DFT results

PET-MAD-S 1.6 (machine-learned potential) predicts that InBAl2As4 (Pm) has a modulus of rigidity (Hill average) of 45.12 GPa and a Hill-averaged Young's modulus of 112.3 GPa.

PBE gives BaCa3 (Fm-3m) (on the lattice of BaSr3) a calculated bandgap of 0.00 eV.

SevenNet-0 (machine-learned potential) gives TiIr3O8 (P2/m) (+1% uniaxial strain along [001]) a volume per atom of 11.0 Å³/atom.

PBE+U predicts that Gd2Co3Si5 (Ibam) has a heat of formation of -0.74 eV/atom.

LDA gives GaB3N2Sb2 (Pmm2) a density of electronic states g(E) within roughly 0.2 eV on either side of the Fermi level of 0.103 states/eV per atom.

PBEsol gives Mg3SeTe2 (Imm2) (remark: doubtful) an orientationally averaged effective hole mass (harmonic average) of 0.757 m₀.

PBEsol gives Ta2Nb4AsP5 (Cm) (+1% uniaxial strain along [010]) a volume per atom of 15.8 Å³/atom.

vdW-DF-cx gives SiGe5N8 (Pm) (+1.5% shear strain between [010] and [001]) a calculated bandgap of 2.57 eV.

PBE gives RuNiGe4 (R-3m) a volume per atom of 16.9 Å³/atom.

PBEsol predicts that Zn2LaTaN4 (I-4m2) (at 6 GPa) has an a of 4.322 angstrom, a cell parameter along the c axis of 10.62 angstrom, a calculated density of 8.482 g/cm3, a mean nearest-neighbor separation of 2.137 angstrom and an average distance from the Zn site to its 4 nearest neighbors of 2.204 angstrom.

LDA predicts that Ga2AlSbAs2 (P3m1) has a modulus of rigidity (Hill average) of 37.53 GPa, a Hill-averaged Young's modulus of 94.37 GPa, a c11 of 118.1 GPa, a c12 of 40.60 GPa, a c13 of 32.97 GPa and a c33 of 134.7 GPa.

MACE-MPA-0 (machine-learned potential) predicts that Lu2CdS4 (Fd-3m) has a heat of formation of -1.69 eV/atom.